DFT results

* Ga-Zn-O in the amorphous phase (Ga:Zn at. ratio 1:1), O atom (bonded to 1 Ga and 2 Zn; 2.96 Å from the defect) at an O vacancy (charge 0; the missing O was bonded to 2 Ga and 2 Zn; nearest metals Zn at 1.7 Å, Ga at 1.8 Å, Ga at 1.8 Å, Zn at 2.6 Å and Zn at 3.1 Å): r²SCAN (remark: such values missed their lab check; a learned potential made the glass) ¹⁷O QCC (C_Q) 6.05 MHz, η_Q 0.17
* reaction Hf(N(CH3)2)(NH3)* → Hf(N(CH3)2)* + NH3* on Hf/N-terminated HfN(100): harmonic transition-state theory on optB88-vdW//rev-vdW-DF2 (remark: the same calculation in rev-vdW-DF2 missed its lab check on barriers; the program warned about an electronic state) log10 of the forward rate constant in s⁻¹ at 200 °C 3.0, log10 of the forward rate constant in s⁻¹ at 300 °C 4.6, log10 of the forward rate constant in s⁻¹ at 400 °C 5.7, log10 of the reverse reaction rate per site in s⁻¹ at unit coverages and 300 °C 5.8
* bare Mo(110), O atom (bonded to 3 Mo of the surface) of reacted SOCl2 (split into S (on Mo), O (on Mo) and 2 × Cl (on Mo)), coverage 0.89 per nm²: r2SCAN on r2SCAN+rVV10 geometries (remark: other products may be lower) ground-state Bader charge of O -1.10 e, Bader charge of O with the core hole (hole charge included) -0.76 e, ΔN_Bader of the adsorbate (core-hole state minus ground state, overestimates charge transfer) 0.68
* non-crystalline InGaZnO4 formed by cooling at 270 kelvin per picosecond, O atom (bonded to 2 In, 1 Ga and 1 Zn at 2.02 to 2.24 Å), defect-free quenched configuration #3: r²SCAN (remark: such values missed their lab check; a learned potential made the glass) ¹⁷O QCC (C_Q) -2.40 MHz, η_Q 0.84
* the gas-phase oxidative addition Rh(C2H4)2(acac) + H2O → RhH(C2H4)2(acac)(OH), acac: acetylacetonate: ωB97X-D3(BJ) r(O···H) in the product (cleaved bond) 2.46 Å, Mayer bond order of the broken O-H bond in the product 0.00, newly formed Rh–O bond distance in the product 1.97 Å, MBO(Rh–O) for the new bond in the product 0.91, newly formed Rh–H bond distance in the product 1.50 Å, MBO(Rh–H) for the new bond in the product 0.87
* an O vacancy near the interface of amorphous Al2O3 on β-Ga2O3(-201), 1.4 Å into the amorphous Al2O3 from interface 1, total charge +1, reaction: H in the O vacancy → the vacancy + H on a nearby anion: HISS + transition-state theory with a kT/h prefactor (remark: one path at one site in one model; not checked against measurements) decadic logarithm of the forward rate constant in 1/s, corrected for zero-point energy, at 125 °C -24.9, decadic logarithm of the forward rate constant in 1/s, corrected for zero-point energy, at 400 °C -9.2
* an isolated pair of neutral Ar and Ag atoms, lowest electronic state found, relative to the separate atoms: scalar-relativistic LDA (remark: not checked against measurements) V(r = 2 Å) 1.540 eV, V(r = 2.2 Å) 0.566 eV, V(r = 2.4 Å) 0.161 eV, V(r = 2.6 Å) -0.005 eV, V(r = 2.8 Å) -0.066 eV, V(r = 3 Å) -0.082 eV
* TiN(111) capped by 1 ML O in the next-layer N positions, with one in three O bearing H, reaction OH* + BuSH → SBu* + H2O (BuSH = butanethiol), 0.93 nm² supercell, gas pressure 10 Pa: transition-state theory on optB88-vdW//r2SCAN+rVV10 (remark: r2SCAN+rVV10 missed its lab check on sticking probabilities) Arrhenius activation energy at 250 °C, relative to the adsorbed state 2.99 eV, log10[k(250 °C)/s⁻¹] for the adsorbed precursor state reacting -16.7, log10(k_−1/s⁻¹) for the reverse step at 250 °C -8.5, log10 of the reactive sticking probability at 250 °C -26.1
* fluorine-on-oxygen substitutional defect in amorphous indium-gallium-zinc oxide (In:Ga:Zn molar ratio of 1:3:6), O site with Ga–O = 1.87 Å and Zn–O = 1.97, 2.05, 2.05 Å before defect formation, E_F = E_CBM, chemical potentials from ½F2 and ½O2: r²SCAN (remark: a learned potential made the glass; not checked against measurements; one site in one model; includes a lasting rearrangement of the glass) formation energy at charge +1 -0.87 eV
* vacancy-compensated Tm-doped Pca2₁ ZrO2, Tm on 18.8% of cation sites and vacancies on 4.69% of O sites, σ = 0, Zr26Tm6O61 SQS (one configuration), monodomain, direction 1 = longest axis, direction 3 = +P defined from the fluorite structure: r2SCAN+rVV10 (remark: the polar phase is strongly distorted; functionals disagree widely) piezoelectric tensor component e33 at fixed internal coordinates 0.40 C/m2, internal-strain term of e33 -0.48 C/m2
* α-quartz silicon(IV) oxide, vacancy on the O sublattice paired with As replacing Si (VO–AsSi), charge 0, spin 1/2, about C1 symmetry, nucleus: Si with 3 O at 1.62 to 1.63 Å, with the most spin: r2SCAN on HSE06 geometries spin density integrated over the atom's Voronoi cell 0.518 electrons
* gas-phase dissociative ionization e⁻ + TiCpBr3 → TiBr3 + Cp⁺ + 2 e⁻: r2SCAN-D4//ωB97X-D3(BJ) (remark: not checked against measurements) 0 K thermochemical threshold energy 11.42 eV